h-BN, B on the N site neighboring N on the B site (B_N–N_B), at the measured lattice, charge -1, spin 1/2, about C1 symmetry, nucleus: B with 2 N at 1.44 to 1.49 Å and 1 B at 1.60 Å, with the most spin by HSE06 (remark: this charge is never the stable one; in a test radical the isotropic part was over 25% off the all-electron value) -> isotropic component of the boron-11 hyperfine interaction 1.15 MHz, axial part b of the boron-11 hyperfine tensor (where A∥ = a + 2b) 19.3 MHz